First-principles data

crystal	space group	system	theory	remark	result
cubic Sc2O3	-	Ca_i center, ground-state configuration along the migration path	HSE06	not checked against measurements	ΔV_rel (q = +2, EF = EV) 14.2 Å3; relaxation volume (charge state +2, electron reservoir at the CBM) 16.8 Å3
Si(111), with one OH on each top Si atom	-	band of the O-H stretch of weakly hydrogen-bonded OH bonded to Si (one mode per cell) at the reacting site after the step O-H* + MoO2Cl2 → O-MoO2Cl* + HCl, 1.2 nm² cell	PBEsol	an idealized termination; the product may have lower forms	mean length of the bonds involved in the stretch 0.982 Å
Pd2Si	P-62m	Fe migration by the vacancy mechanism, on Pd's site, paired with a vacancy of Pd, rich limits set by the pure elements or spontaneous vacancies, ignoring other compounds	RPBE on r2SCAN geometries	the same calculation in r2SCAN missed its lab check; a lower path may be missing; diffusion in real samples may be far faster	Ea for diffusion, equilibrium cv, Pd-rich 2.25 eV; Ea for diffusion, equilibrium cv, Si-rich 1.26 eV
bixbyite In2O3	-	Hf_In–V_In pair, charge -1, spin 1/2, on the In site with 6 O at a mean 2.18 Å and the In site with 6 O at a mean 2.19 Å, about C1 symmetry, nucleus: O with 3 In at 2.16 to 2.30 Å, with the most spin	HSE06	this charge is never the stable one	smallest-magnitude principal value of the ¹⁷O hyperfine tensor 84.0 MHz; ¹⁷O principal hyperfine coupling constant (middle by magnitude) 84.6 MHz; ¹⁷O A-tensor eigenvalue of largest magnitude -302 MHz; core-polarization contribution to the ¹⁷O isotropic hyperfine coupling constant 111 MHz
AbC BaC-stacked antiparallel heterobilayer of CdI2-type ZnCl2 (top) and HfS2 (bottom)	-	stacking notation starts at the bottom, capitals mark anions, common in-plane lattice imposed on the layers	r2SCAN+rVV10	not checked against measurements	calculated E_gap 1.47 eV
the reaction CHNC(CH3)NC* → CH3C(N)NC* + CH* on Al/Ru-terminated RuAl(110)	-	-	rev-vdW-DF2	this method missed its lab check	transition-state energy relative to the adsorbed reactant 1.14 eV
interstitial F atom beneath the tetragonal WSi2(112) surface with Si termination	-	fluorine overlayer of 9.7 atoms/nm² (8 per cell), most loosely bound atom at its most stable interstitial site within a depth of 2.15 Å, others left adsorbed	rev-vdW-DF2	this method missed its lab check on pure metals; a host atom moved far off its site; metastable, as a structure with a displaced host atom lies lower; reference state: metastable, as a structure with another adatom moved lies lower	energy relative to the adsorbed state F* 2.83 eV
HfZrO4	Pc	V_O–H_i pair, O site, 1 Hf + 2 Zr neighbours at a mean 2.11 Å, net moment 0 μB at charge -1 and 1 μB at charge -2, metastable form at charge -1	DD-r2SCAN	-	(−/2−) double acceptor level above the valence band 5.42 eV; (−/2−) double acceptor level below the conduction band 0.91 eV
amorphous InGaO_x (In/Ga = 1/2)	-	O atom (bonded to 1 In and 2 Ga at 1.84 to 2.22 Å), quenched structure 8, no defects	r2SCAN	such values missed their lab check; a learned potential made the glass	¹⁷O NMR quadrupolar coupling parameter C_Q 4.51 MHz; quadrupolar asymmetry parameter ηQ 0.58
α-quartz GeO2	P3121	N on O's site next to interstitial H, charge 0, C1 symmetry, local vibrational mode: the 2nd highest of 3, a bend or wag of H across its bond to N	r2SCAN	-	harmonic ¹⁴N → ¹⁵N isotope shift for the defect N atom -5.9 1/cm
hydroxylated (-111)-oriented monoclinic HfO2 surface with 2.3 × 10¹⁴ terminal and 2.3 × 10¹⁴ bridging OH per cm²	-	band of the Hf-F stretch of F bonded to Hf and Mo (the higher in wavenumber of 2 such; 2 modes per cell) at the reacting site before the step O-MoF5* + H2O → O-MoF4(OH)* + HF (earlier: MoF6 binds at O-H and loses F as HF), cell area 1.3 nm²	r2SCAN+rVV10	such values missed their lab check in r2SCAN+rVV10; other bonds also changed, which the equation doesn't show; less sure, as it couples to atoms that were held	harmonic vibrational frequency of the band's lowest mode 465 1/cm; max. harmonic freq. in the band 476 1/cm; harmonic frequency ω seen with the IR field perpendicular to the surface plane 476 1/cm; harmonic IR band position for light polarized parallel to the surface 468 1/cm
As_S-doped HfS2 (P-3m1) at 2.08% site fraction, 6.2×10²⁰ As/cm³	-	neutral dopants periodically arranged in the layered bulk, cell fixed to the undoped r2SCAN+rVV10 one, spin-orbit interaction omitted	r2SCAN on r2SCAN+rVV10 geometries	not checked against measurements; the valence band edge is ill-defined	mean energy of the majority-spin As p level in the valence band (above the valence band edge) -0.09 eV; bottom of the majority-spin As p level in the valence band (above the valence band edge) -0.30 eV; top of the majority-spin As p level in the valence band (above the valence band edge) -0.020 eV; filling of the majority-spin As p level in the valence band 100 %; share on As of the majority-spin As p level in the valence band 27 %
cubic (zinc blende) Al0.67Sc0.33N with 8.33% cation substitution by Ti and 8.33% anion substitution by C	-	stress-free, Al28Sc16Ti4C4N44 SQS supercell, one configuration	r2SCAN+rVV10	-	effective coordination number (ECN) of N 3.8; d_mean(N), bond length 1.960 Å; effective coordination number (ECN) of C 3.9; d_mean(C), bond length 2.002 Å
(101) face of α-cristobalite (SiO2) bearing 4.9 single silanols (≡Si–OH) per square nanometre	-	reaction O-Ge(OMe)3* + H2O → O-Ge(OH)(OMe)2* + MeOH (co-reactant's ligand exchange; following O-H* + Ge(OMe)4 → O-Ge(OMe)3* + MeOH; the grafted Ge is bonded to one O of the surface), 1.63 nm² supercell	HSE06-D3(BJ)//r2SCAN+rVV10	r2SCAN+rVV10 missed its lab check on barriers; a higher saddle may lie on the way	forward barrier, largest rise from a minimum to a saddle point 0.91 eV; transition-state energy relative to the separated reactants 0.15 eV; ΔE‡_rev, largest minimum-to-saddle increase 0.78 eV; overall Ea (max. rise from any state to a later state, incl. desorption) 0.91 eV
reaction chd* → cyclo[CH2CHCHCHCHCH]* + H* on Ru(0001) precovered with 1.3 cod per nm²	-	1.59 nm² cell, chd: 1,3-cyclohexadiene, cod: 1,5-cyclooctadiene	r2SCAN+rVV10//rev-vdW-DF2	the same calculation in rev-vdW-DF2 missed its lab check on clean surfaces' barriers; the clean surface's cell may differ in width; the top lies below the separated reactants or products	ΔETS relative to the clean surface (gas-phase reference for both) 0.46 eV
cuprite (Cu2O)	-	Na_Cu–Zn_Cu pair, charge +1, atom: Zn with 2 O at 1.83 to 1.86 Å, part of the defect	HSE06 ΔSCF on r2SCAN geometries	such values missed their lab check, which had only other elements	Zn 2p core-level binding energy shift relative to substitutional Zn on the Cu site in charge state +1 -0.29 eV
glassy As2Se3	-	reaction Se-Se + HF → Se-F + H-Se of one molecule with one Se-Se bond, bond length 2.33 Å at one typical site, Se under attack bonded to 1 Se and 1 As, leaving Se to 1 Se and 1 As, inclined 103° to the bond	r2SCAN+rVV10	a learned potential made the glass	zero-point energy correction to the pre-reaction complex energy (relative to the free gas and the empty glass) 0.04 eV; ZPE correction to the reaction energy (from the gas-phase molecule and pristine glass) -0.03 eV
the reaction CH2* → CH* + H* on Rh(100)	-	-	harmonic transition-state theory on rev-vdW-DF2	this method missed its lab check on barriers	log10 k_fwd (s⁻¹) at 200 °C 13.0; log10 k_fwd (s⁻¹) at 300 °C 13.1; log10 k_fwd (s⁻¹) at 400 °C 13.1; 300 °C reverse rate constant per site at unit coverages, log10(k/s⁻¹) 5.9
amorphous InGaO_x (In/Ga = 1/5)	-	O atom (bonded to 1 In and 2 Ga; 2.83 Å from the defect) at interstitial H (charge -1; as a hydroxyl; nearest metals Ga at 2.5 Å, Ga at 2.5 Å, Ga at 2.6 Å, Ga at 2.6 Å and Ga at 2.9 Å)	HSE06 on r2SCAN geometries	such values missed their lab check; a learned potential made the glass; metals trap two of the electrons, and in HSE06 such forms are almost never as stable as charge +1; includes a lasting rearrangement of the glass	¹⁷O NMR quadrupolar coupling parameter C_Q 5.80 MHz
layered hexagonal (held flat) ZnO with Ge on 4.17% of the cation sites and compensating vacancies on 4.17% of the cation sites	-	stress-free, one quasi-random Zn44Ge2O48 cell	HSE06 on r2SCAN+rVV10 geometries	not checked against measurements	valence band top measured from that of the wurtzite phase, using anion alignment -0.20 eV; conduction band edge position relative to the wurtzite conduction band edge, aligned at the anions 0.02 eV
the aqueous cleavage of the Ga-N bond of Ga(NH2)2(NH3)-NHGa(NH2)2(NH3) (a cluster model of GaN) by HF2⁻	-	3 further explicit waters, etchant at 1 mol/L, a path on which the metal first binds the new group	r2SCAN-D4/SMD//B3LYP-D4	this method missed its lab check; includes the metal's uptake of water; the metal may hold too few waters; forms with a further bridge, which can be much lower, were left out	ΔG of the reactant complex vs. separated reactants (25 °C) -128.9 kJ/mol; Gibbs free energy change at 25 °C from the separated reactants to transition state 1 (Ga-F bond-forming step) -92.1 kJ/mol; ΔG(INT) relative to isolated reactants (bond unbroken, new metal-bound group other than H₂O, T = 25 °C) -113.7 kJ/mol; G(TS2) − G(separated reactants) for the Ga–N bond-breaking step at 25 °C -75.9 kJ/mol; Gibbs free energy of the product complex relative to the separated reactants at 25 °C -119.9 kJ/mol
ZrC	Fm-3m	Pd_C center, chemical potentials bounded by the elemental phases or spontaneous vacancy formation, competing compounds not considered	RPBE on r2SCAN geometries	not checked against measurements	defect formation energy of dissolved Pd, Zr-rich chemical potentials, bulk Pd reference 2.48 eV; defect formation energy of dissolved Pd, C-rich chemical potentials, bulk Pd reference 3.36 eV
polar orthorhombic Hf0.5Zr0.5O2(111) thin film (space group Pca2_1) with platinum (111) top and bottom electrodes shorted together	-	6 cation planes thick, ordered alloy, fcc Pt strained to fit the film, abrupt single-domain model, polarization counted from cubic fluorite, with Y in place of all the outermost cations and 1/2 O removed for each outermost cation at its top interface	LDA on r2SCAN+rVV10 geometries	not checked against measurements; an electrode reconstructed; such voltages were far off in lab checks, mostly with the wrong sign	built-in voltage (ΦBn,top − ΦBn,bottom)/q at D = 0 0.69 V
MgAl2O4	Fd-3m	spinel lattice, [1-10] shear in the (111) plane, with all other stresses relaxed	PBEsol	past the first instability in r2SCAN	Cauchy shear stress τ under 28% shear deformation 12.9 GPa; Cauchy shear stress τ under 31.5% shear deformation 14.5 GPa; Cauchy shear stress τ under 35% shear deformation 16.2 GPa; Cauchy shear stress τ under 38.5% shear deformation 17.4 GPa; Cauchy shear stress τ under 42% shear deformation 17.7 GPa; Cauchy shear stress τ under 43.8% shear deformation 17.5 GPa
bare Mo(110)	-	ordered monolayer of the sulfonic acid C6H6O3S (R-SO3H → RSO3* + ½ H2, R = phenyl), 3.58 molecules per nm², 1 per cell	r2SCAN+rVV10 on rev-vdW-DF2 geometries	this kind of calculation missed its lab check; such changes were mostly too negative	change in work function after coating (Δφ) -2.92 eV
a-In–Ga–Zn–O with cation ratio In:Ga:Zn = 2:1:3	-	O atom (bonded to 2 In and 1 Ga; 3.51 Å from the defect) at an O vacancy with one H 3.6 Å away (charge -1; as H on metal; the missing O was bonded to 1 In, 2 Ga and 1 Zn; the metals nearest to the vacant site are Ga at 1.3 Å, In at 1.7 Å, Zn at 2.7 Å, Ga at 3.1 Å and Zn at 3.3 Å)	LAK on r2SCAN geometries	such values missed their lab check; a learned potential made the glass; metals trap two of the electrons, and in HSE06 such forms are almost never as stable as charge +1	¹⁷O NMR quadrupolar coupling parameter C_Q 3.87 MHz
TiN	Fm-3m	La diffusion by exchange with a vacancy, on the Ti sublattice, in a pair with one Ti vacancy	RPBE on r2SCAN geometries	the same calculation in r2SCAN missed its lab check	diffusion activation energy at constant vacancy concentration 2.92 eV
amorphous GaZnO_x (Ga/Zn = 1/2)	-	O atom (bonded to 2 Ga and 1 Zn; 3.23 Å from the defect) at interstitial H (charge +1; as a hydroxyl; nearest metals Ga at 2.3 Å, Zn at 2.4 Å, Ga at 2.4 Å, Ga at 2.6 Å and Zn at 2.7 Å)	HSE06 on r2SCAN geometries	such values missed their lab check; a learned potential made the glass	¹⁷O NMR quadrupolar coupling parameter C_Q 5.88 MHz
one Ga atom on free-standing graphene with a six-atom hole (one ring) whose 6 rim atoms each carry one F	-	-	HSE06+rVV10 on r2SCAN+rVV10 geometries	not checked against measurements; a trap on the path costs more to leave	ΔE‡ for passage through the sheet, relative to the landing site 0.56 eV
Pca2₁ ZrO2 with Sc on 9.38% and V on 9.38% of the cation sites	-	zero external stress, single Zr26Sc3V3O64 SQS cell, lowest-lying free (unconstrained) switching path found, 32-f.u. cell	PBEsol	not checked against measurements	ferroelectric switching energy barrier 9.7 meV per formula unit
reaction SiH4* → SiH3* + H* on Si-terminated IrSi(011) (axes b < a < c) precovered with 2.5 CH2CHCH2 per nm²	-	surface cell area 1.57 nm²	harmonic transition-state theory on optB88-vdW//rev-vdW-DF2	the same calculation in rev-vdW-DF2 missed its lab check on clean surfaces' barriers; any barrier to entering the layer is left out	log₁₀ of the reaction probability per gas-surface collision at 300 °C, without blocking by the layer -1.9
beta-Ga2O3	-	Fe_Ga–S_O pair, charge +2, spin 5/2, on the O site with 3 Ga at a mean 1.91 Å and the Ga site with 6 O at a mean 2.00 Å, about C1 symmetry, nucleus: Fe with 5 O at 1.94 to 2.10 Å and 1 S at 2.63 Å, part of the defect and with the most spin	DD-PBE0 on HSE06 geometries	transition-metal guests' couplings missed their lab check; the orbital term is left out, and may be large	⁵⁷Fe isotropic HFC constant -19.9 MHz; ⁵⁷Fe dipolar hyperfine parameter A_dip (A∥ = A_iso + 2A_dip) -0.14 MHz